Computed values

| Compound | Space group | Functional | avg. NN distance at the Ga site (6 neighbors) [Å] |
|---|---|---|---|
| monoclinic GaScN2 | No. 12 | DFT (PBE) | 2.179 |